Simulation summary

rutile-type silicon dioxide, magnesium-for-silicon substitution, sublattice concentration 1/16 | r2SCAN | cell parameter a: 4.210 Å | lattice parameter c: 2.689 Å | average nearest-neighbor distance at the 6-coordinate dopant site: 1.938 Å | relative variation of the volume per atom: 1.957 %